Simulation summary

formula; symmetry; system; functional; result
Zn2Cu; P4/nmm, tetragonal; -3.6% (001) biaxial strain; PET-OMat-S (machine-learned potential); softest optical mode frequency at q = 0 (negative if unstable) 56.19 cm^-1
Cu2HgSnS2Se2; Fmm2, orthorhombic; -; r2SCAN; "softest optical mode frequency at q = 0 (negative if unstable) 36.50 cm^-1; average lattice thermal conductivity at 300 K 1.768 W/(m K); average κL at 300 K (isotopically pure) 1.777 W/(m K)"